Computed values

With SCAN, we obtain for TaP (I41md) (-3% biaxial strain in the (100) plane) a volume per atom of 15.0 Å³/atom. With GGA-PBEsol, we obtain for the tantalum tungsten nitride Ta2W3N5 (#38) (at p = 5 GPa) a volume per atom of 10.2 Å³/atom.